r2SCAN run on ZnInGaO4 (zinc indium gallium oxide) (space group R3m), substitutional Al impurity at the Zn site, ordered cell, defect charge +1 finished: Al-O bond length (3 nearest O atoms) = 1.81 Å, longitudinal force constant ΦL(Al–O) for the 3 O atoms nearest to Al = 10.4 eV/Å², Al–O distance (4th nearest O atom) = 1.82 Å, spring constant along the line from aluminum to the 4th closest oxygen atom = 9.5 eV/Å², Al–O distance (5th nearest O atom) = 2.47 Å, spring constant along the line from aluminum to the 5th closest oxygen atom = -2.6 eV/Å²